First-principles data

With HSE06, we obtain for a tantalum-on-titanium substitution in rutile (titanium dioxide) (0 charge state, S = 1/2, near-C2v symmetry) (remark: the defect's images may have set the spin's place) a total net spin on oxygen atoms of 0.04 electrons, a total net spin on tantalum atoms of 0.00 electrons and a total net spin on titanium atoms of 0.95 electrons.

With RPBE on r²SCAN geometries, we obtain for Ru-site Hf in amorphous Ru50Zr50 (mean of the per-site values) (remark: not checked against measurements; a learned potential made the glass) an E_sub with μ_Hf and μ_Ru set to the bulk elements of 0.74 eV.

With rev-vdW-DF2, we obtain for Hf(N(CH3)2)Cp(NH) adsorbed on Hf/N-terminated HfN(100) a net charge of the adsorbed species by Bader analysis of -0.60 e, a work-function difference between the surface with and without the adsorbate, one adsorbate per 1.54 nm² of -0.05 eV and a harmonic ν_max of the adsorbate of 3430 1/cm.

Calculations on a shorted capacitor of wurtzite Al0.67Sc0.33N (0001) between Pt(111) electrodes (8 cation planes thick, ordered alloy with zigzag chains of the rarer cation, fcc Pt strained to fit the film, abrupt single-domain model, with Ti in place of the metal of the electrode's first plane at its top interface, polarized toward the top interface, at the interface that the polarization points away from) with r²SCAN+rVV10 (remark: not checked against measurements; an electrode reconstructed) yield a density of atomic contacts across the interface between film-side N and electrode-side Pt of 10.9 per nm², a min. contact length (film N to electrode Pt) of 2.09 Å, a mean contact distance between the film's nitrogen and the electrode's platinum atoms of 2.13 Å, a density of atomic contacts across the interface between film-side Sc and electrode-side Pt of 14.5 per nm², a min. contact length (film Sc to electrode Pt) of 2.64 Å and a mean contact distance between the film's scandium and the electrode's platinum atoms of 3.30 Å.

With r2SCAN, we obtain for a Zn atom (bonded to 4 O; 2.78 Å from the defect) at an O vacancy with one H 2.5 Å away (charge -1; as H on metal; the missing O was bonded to 2 In and 2 Zn; the metals nearest to the vacant site are In at 1.6 Å, In at 1.9 Å, In at 2.5 Å, Zn at 2.5 Å and Zn at 2.8 Å) in amorphous In-Ga-Zn oxide (In:Ga:Zn = 5:1:6) (remark: not checked against measurements; a learned potential made the glass; it may ionize in a larger cell; metals trap two of the electrons, and in HSE06 such forms are almost never as stable as charge +1; includes a lasting rearrangement of the glass; without the cell's charged background, about 0.2 eV higher per unit of positive charge; with the core hole its sign may differ) an initial-state Zn 1s core-level binding energy shift relative to the Zn average in the defect-free film of 0.37 eV and an initial-state zinc 1s core-electron binding energy minus that of the same atom without the defect of 0.38 eV.

With r2SCAN, we obtain for substitutional As on the Al site at the Al-core 90° Shockley partial in AlAs (aluminum arsenide) (F-43m) (Burgers vector 1/6⟨112⟩, line along ⟨110⟩, glide plane (111), core structure: glide set, with the double-period reconstruction, one defect per 16.1 Å of line) (remark: not checked against measurements; includes the potential of a charged line, which depends on the cell) a core-site defect level (+2/+1) above bulk Ev of 0.96 eV.

With PW6B95-D3(BJ)//ωB97X-D3(BJ), we obtain for the gas-phase oxidative addition of Si2H6 to IrH(CO)3 to form IrH(SiH3)2(CO)3 (remark: the same calculation in ωB97M-V missed its lab check on activation energies) a 298 K activation enthalpy for the singlet channel measured from the separated-reactant asymptote of 12.9 kJ mol⁻¹.

Calculations on wurtzite GaN with Mg on 16.7% of the cation sites and Zr on 16.7% of the cation sites ((0001) film at 0% biaxial strain, one quasi-random Ga32Mg8Zr8N48 cell, uniform polarization reversal through the layered hexagonal structure) with r2SCAN (remark: the same calculation in r2SCAN+rVV10 missed its lab check; real films switch at far lower fields) yield an Ec,int from the path's maximum slope, forward direction of 27.2 MV/cm and a theoretical intrinsic coercivity from the steepest slope of the polarization-reversal path, backward of 27.4 MV/cm.

Calculations on an O atom (bonded to 1 Ga and 2 Zn at 1.81 to 1.95 Å) in amorphous Ga-Zn mixed oxide with a molar Ga-to-Zn ratio of 2:1 (defect-free quenched configuration #7) with r2SCAN (remark: such values missed their lab check; a learned potential made the glass; the sign means little, as η is near 1) yield a ¹⁷O QCC (C_Q) of -3.89 MHz and an asymmetry parameter η of the electric field gradient tensor of 0.93.

Calculations on an ordered monolayer of the sulfonic acid C4H10O3S (R-SO3H → RSO3* + ½ H2, R = butyl) on bare Ag(111) (3.97 molecules per nm², 2 per cell) with rev-vdW-DF2 (remark: this kind of calculation missed its lab check; such tilts were far too large) yield a mean θ_tilt (tail axis to surface normal) of 44.5 deg.

With PBEsol on r²SCAN geometries, we obtain for Cr impurity in Nb (niobium) (Im-3m) (remark: the same calculation in r2SCAN missed its lab check) an equilibrium interstitial diffusion activation energy Q, measured from its lowest-energy site of 2.70 eV.

With r2SCAN, we obtain for brittle cleavage parallel to the (10-11) crystallographic plane of TaN (tantalum nitride) (P-6m2) (structure type: WC) (remark: this method missed its lab check; r2SCAN probably overstates the clean faces' magnetism; leaves out plastic flow and lattice trapping) an ideally brittle (Griffith) mode I toughness, minimised over crack front orientation of 2.03 MPa m^0.5 and a maximum Griffith mode-I fracture toughness over crack-front directions of 2.11 MPa m^0.5.

With HSE06 ΔSCF on r²SCAN+rVV10 geometries, we obtain for a C atom (in a molecule with no bond to the surface; bonded to 3 H and Si; one of 6 alike) of intact adsorbed SiMe3(NHSiMe3) on amorphous InGaZnO4 with 6.9 OH groups/nm² (surface concentration Γ = 0.86 nm⁻²) (remark: not checked against measurements; one small patch, and a learned potential made the glass; the surface is metastable, as it has a lower form) a core-level C 1s binding-energy shift (relative to C bonded to 3 H and Si in gaseous SiMe3(NHSiMe3)) of -0.27 eV.

Calculations on the etch step (*O)2Si(OH)2 + H2O(g) + H2O(g) → (*O)Si(OH)3 + *OH + H2O(g) (H2O breaking the Si-O back bond, with a second H2O as the proton's relay) on amorphous SiO2 with an OH coverage of 4.1 nm⁻² (Si site with initial Si–O bond lengths of 1.60, 1.63, 1.64 and 1.64 Å, cell area 1.45 nm²) with ωB97M-V//r²SCAN+rVV10 (remark: not checked against measurements; a better way to the gas may need less; one patch of a glass that a learned potential made; one site of one small amorphous model; the surface is metastable, as it has a lower form) yield a desorption energy (E_des) of the gas-phase product of 0.68 eV.

With RPBE on rescaled r²SCAN geometries, we obtain for the W-N pair (W on Ru's site and interstitial N) in Ru (P63/mmc) (96-site supercell, 4.56 Å apart, sharing 1 host neighbour, N beside 6 Ru) (remark: not checked against measurements; may not be converged with the k-mesh) a binding energy (positive for attraction) of 0.008 eV.

With HSE06 (relaxed in HSE06), we obtain for chlorine incorporated in place of oxygen in an amorphous oxide of In, Ga and Zn in the atomic ratio 1:3:6 (O site with bonds of 1.85 Å to Ga, 1.96 and 2.05 Å to Zn and 2.63 Å to In before substitution) (remark: a learned potential made the glass; not checked against measurements; one site in one model) a Fermi level, counted upwards from the conduction band minimum, at which the ion takes two electrons and parts into a neutral O vacancy and a distant ion (charge +1) of 0.43 eV.

Calculations on the chlorine interstitial in beta-gallium oxide (C2/m) with r²SCAN with HSE06 band edges (remark: a lower state may be missing; an unsure finite-size correction; the carriers may be the host's own; a charge may not be stable; the host's gap may be too narrow) yield an ε(2+/3+) − Ev of 0.43 eV and an Ec − ε(2+/3+) of 3.77 eV.

Calculations on an S atom (bonded to 6 F) of intact adsorbed SF6 on bare monoclinic ZrO2(-111) (coverage 0.75 per nm²) with r²SCAN on r²SCAN+rVV10 geometries (remark: less sure, as electrons probably drifted into a level that the hole pulls down) yield a QTAIM charge of S in the presence of the core hole, including the hole's charge of 2.97 e and a Bader electron gain ΔN of the adsorbate in response to core ionization (overestimates the transferred charge) of 0.55.

With r²SCAN ΔSCF on r²SCAN+rVV10 geometries, we obtain for an F atom (bonded to Hf of the surface; accepting an H bond from O) of reacted XeF2 (split into Xe (with no bond to the surface) and 2 × F (on Hf)) on (-111)-oriented monoclinic HfO2 with a hydroxylated surface holding 2.3 terminal OH, 2.3 bridged OH and 2.3 H2O per square nanometre (surface concentration Γ = 0.76 nm⁻²) (remark: not checked against measurements; other products may be lower) a ΔBE(F 1s) vs. F bonded to Xe in XeF2(g) of -2.89 eV, a F 1s binding-energy shift excluding final-state relaxation, relative to F bound to Xe in gaseous XeF2 of -2.00 eV and a final-state effect on the F 1s core-electron binding energy shift from F bonded to Xe in gaseous XeF2 of -0.89 eV.

With optB88-vdW//rev-vdW-DF2, we obtain for decomposition of adsorbed RhH(CO)4 to adsorbed RhH(CO)3 and adsorbed CO on Rh(111) with 7.9 preadsorbed O atoms per nm² (1.01 nm² of surface per periodic cell) (remark: the same calculation in rev-vdW-DF2 missed its lab check on clean surfaces' barriers; the layer rearranges into a higher form than its reference, and a lower one may exist; the search may have missed a lower arrangement of the layer; no saddle, and the path may rise further) an energy of the highest point on the proposed path relative to the gas-phase reactant of -1.47 eV.

With DD-RSH-CAM, we obtain for a phosphorus-on-gallium substitution in AlAs8Ga7 (F-43m) (alloy with ordered site occupancy, 4a crystallographic site with 4 adjacent arsenic atoms, 2.46 Å away on average) a shortest P–As bond length, q = +2 of 2.37 Å, an off-centre displacement of the P atom at charge +2 of 0.01 Å, a shortest P–As bond length, q = 0 of 2.42 Å and an off-centre displacement of the P atom at charge 0 of 0.19 Å.

With HSE06 on r²SCAN geometries, we obtain for an O atom (bonded to 1 In, 1 Ga and 1 Zn; to 2 In and 1 Ga without the defect; 2.21 Å from the defect) at an O vacancy holding one H (charge +1; as H on metal; the missing O was bonded to 2 In, 1 Ga and 1 Zn; nearest metals Ga at 1.6 Å, Zn at 2.1 Å, In at 2.4 Å, In at 2.5 Å and Ga at 3.2 Å) in a-InGaZnO (In:Ga:Zn = 4:1:1) (remark: such values missed their lab check; a learned potential made the glass) a ¹⁷O QCC (C_Q) of -5.06 MHz.

With optB86b-vdW on r²SCAN geometries, we obtain for Mn migration by the vacancy mechanism in ScAl (Pm-3m) (on Al's site, paired with a vacancy of Al) (remark: the same calculation in r2SCAN missed its lab check; the whole cell distorts, so it may depend on the cell's size; an upper bound) an extrinsic diffusion activation energy (fixed vacancy concentration) of 2.66 eV.

Calculations on a single Sn adatom on Mo(100) with transition-state theory on r²SCAN+rVV10 with PBEsol's prefactor (remark: this method missed its lab check on barriers; the slab's magnetism may be an artefact; the prefactor is assumed, and may be tenfold off) yield an atomic exchange rate per path, adatom with surface atom, at 25 °C of 1.2e-15 s⁻¹, an atomic exchange rate per path, adatom with surface atom, at 100 °C of 3.7e-10 s⁻¹, an atomic exchange rate per path, adatom with surface atom, at 250 °C of 0.00069 s⁻¹ and an atomic exchange rate per path, adatom with surface atom, at 400 °C of 2.1 s⁻¹.